Calculated properties

DFT (PBEsol) gives a 2D sheet of SnCdSe₂ (uniaxial strain of +0.75% parallel to the shortest primitive vector) a mean electron effective mass of 0.31 electron masses. rev-vdW-DF2 predicts that monoclinic Pb₄SSeTe₂ in Pm has a mean electron effective mass of 0.15 electron masses. DFT (PBE) gives monoclinic BiSbS₃ in C2 (under biaxial strain of +1.2% in the (100) plane) a mean electron effective mass of 0.49 electron masses. r2SCAN meta-GGA gives tetragonal InSc₂AlN₄ in P4̄m2 ((001)-plane biaxial strain: +1.5%, cell clamped out of plane) a mean electron effective mass of 0.31 electron masses.